* Al-substituted SiGe (F-43m, 1.56% Al occupancy on the Ge site, 3.7×10²⁰ cm⁻³), periodically doped ordered alloy, neutral impurities, r2SCAN cell parameters from before doping, excluding SOC: TASK on r2SCAN geometries (remark: not checked against measurements) Fermi level depth below the valence band maximum (undoped host, rigid-band approximation, same hole concentration) 0.213 eV, DOS at the Fermi level in the rigid-band approximation (undoped host, same hole density) 2.7e+21 per eV per cm³
* gaseous BBr2, name: boron dibromide: ωB97X-D3(BJ) Hirshfeld partial charge on boron 0.04 e, net charge on each Br atom from Hirshfeld population analysis -0.02 e, net Hirshfeld spin population at the B site 0.72, integrated spin density on each Br atom (Hirshfeld partitioning) 0.14
* one Al atom on free-standing pristine monolayer 1H-WSe2, at 2% biaxial tension: r2SCAN+rVV10 (remark: this method missed its lab check; the saddle is unconfirmed) relative energy of the permeation transition state (reference: isolated atom) 0.50 eV, relative energy of the pass-through transition state (zero: Al atom in its bulk) 4.23 eV
* cadmium telluride CdTe (space group F4̄3m), interstitial-type Frank partial dislocation, b = 1/3⟨111⟩, line direction ⟨110⟩, stacking fault on (111), lowest-energy core structure found, dislocation dipole array with core separation 24 Å: DFT-r2SCAN (remark: the same calculation in HSE06 missed its lab check) topmost filled level over both cores, measured from the top of the bulk valence band, at a bulk gap of 1.17 eV 0.26 eV, lowest unoccupied level relative to the bulk VBM (over both cores, bulk band gap 1.17 eV) 1.15 eV
* amorphous InGaZnO4, O atom (bonded to 2 Ga and 1 Zn; 3.77 Å from the defect) at an O vacancy holding one H (charge -1; as H on metal; the missing O was bonded to 1 Ga and 2 Zn; nearest metals Zn at 1.9 Å, Ga at 2.0 Å, Zn at 2.1 Å, Ga at 2.6 Å and Zn at 2.9 Å): LAK on r2SCAN geometries (remark: such values missed their lab check; a learned potential made the glass; metals trap two of the electrons, and in HSE06 such forms are almost never as stable as charge +1; includes a lasting rearrangement of the glass) ¹⁷O C_Q 4.96 MHz
* wurtzite GaN (space group P63mc), Mg on Ga's site next to a vacancy of Ga, in the lowest form on its migration path: DFT-HSE06 (remark: the pair may not be bound; a rival form or path lies close; not checked against measurements) lowest principal value of the defect elastic dipole, q = -4, Fermi energy at the valence-band maximum (expansion positive) 9.8 eV, second-largest principal value of the elastic dipole tensor Pij at q = -4 with the Fermi level at the valence band edge (positive sign for expansion) 10.2 eV, maximum eigenvalue of the elastic dipole tensor Pij for q = -4 and EF = E_VBM (positive = expansive) 16.0 eV
* silicon interstitial in the subsurface region of Al₃Ta(110) (Al-terminated), 1.4 Si/nm², most stable site at a depth of 2.15–5 Å: rev-vdW-DF2 (remark: this method missed its lab check on pure metals; metastable, as a structure with a displaced host atom lies over 1 eV lower) absorption energy (Si taken from solid Si, negative if exothermic) 3.24 eV
* bare Mo(110), reaction Hf(MeCp)2Me(OMe) → Hf(MeCp)2Me* + OMe* (Hf(MeCp)2Me(OMe) = methoxo(methyl)bis(methylcyclopentadienyl)hafnium), 1.12 nm² cell: r2SCAN+rVV10 (remark: not checked against measurements; other bonds change too) reaction energy from the separated reactants to the adsorbed products, with the surface annealed -3.02 eV